Simulation summary

According to DFT-r2SCAN, tetragonal As₄Fe₄Li₃ (space group P4mm) has a shear modulus of 27 GPa and a Young modulus of 69 GPa.